La-doped HfO2/SiO2 bilayer on the Si(001) substrate, added F atom (bonded to 1 Si at 1.60 Å; 0.7 Å into the amorphous SiO2 from the Si/SiO2 interface at the channel's upper face) at a Si dangling bond (backed by two Si and one O) with added F (charge 0; 0.1 Å into the amorphous SiO2 from the Si/SiO2 interface at the channel's upper face) in a stack
functional: r2SCAN ΔSCF on HSE06 geometries
remark: atoms' shifts narrowly missed their lab check; one small model of the interface
Si-VBM-referenced F 1s binding energy Eb with single-line calibration to experiment: 685.65 eV